r2SCAN on r2SCAN+rVV10 geometries predicts that a surface Cu atom (bonded to 9 Cu, and to Si of the adsorbate; 0.1 Å above the adsorbate-free surface's top heavy atom) beside the adsorbed product of the step SiH2* → SiH* + H* (earlier: SiH4 dissociates at its bond to H, then the fragment gives H to the face) on clean Cu(111) surface (coverage 1.14 per nm²) (remark: the product may have lower forms) has a net Bader charge of the copper atom in the ground state of -0.03 e and a Bader charge on Cu in the core-hole state, including the charge of the hole of 0.48 e.
r²SCAN gives Cu_i in a-SiCN:H ([H] = 21 at.%) (charge +1, mean over cells) (remark: the glass is a bond-switching model) a Q_Bader(Cu) at the saddle point of the migration path of 0.54 e, a M_tot (migration transition state) of 0.0 μB, a Cu nearest-neighbor distance at the top of the migration barrier of 1.56 Å and a network deformation energy of the glass in the activated state of the diffusion hop of 0.79 eV.
r2SCAN on r2SCAN+rVV10 geometries predicts that a surface Cu atom (bonded to O, and to Cl of the adsorbate; 0.5 Å below the adsorbate-free surface's top heavy atom) beside reacted AlMe2Cl (split into CH3AlCl (on Cu and O) and CH3O (with O from the slab, with no bond to the surface)) on bare Cu₂O(111) surface (coverage 0.81 per nm²) (remark: another termination may be more stable; the surface is metastable, as it has a lower form; other products may be lower) has a net Bader charge of the copper atom in the ground state of 0.54 e and a Bader charge on Cu in the core-hole state, including the charge of the hole of 1.08 e.